Simulation summary

| formula | system | theory | remark | isotropic hyperfine constant A_iso of ¹¹⁵In [MHz] | principal value of A(¹¹⁵In) with the smallest magnitude [MHz] | principal hyperfine parameter A_ii of ¹¹⁵In (second largest in magnitude) [MHz] | principal hyperfine parameter A_ii of ¹¹⁵In (largest in magnitude) [MHz] |
|---|---|---|---|---|---|---|---|
| amorphous InGaZnO4 (cooled at 270 K/ps) | In atom (neighbours O at 2.06, 2.11, 2.16, 2.19 and 2.23 Å; nearest metal In at 3.22 Å; 4.35 Å from the defect) at an O vacancy (charge +1; the missing O was bonded to 3 In and 1 Ga; nearest metals In at 2.1 Å, In at 2.3 Å, Ga at 2.7 Å, In at 2.8 Å and In at 3.6 Å) | LAK on r2SCAN geometries | not checked against measurements; a learned potential made the glass; it may ionize in a larger cell; the isotropic part lacks core polarization; this form is never the stable one in HSE06 | 132 | 130 | 130 | 135 |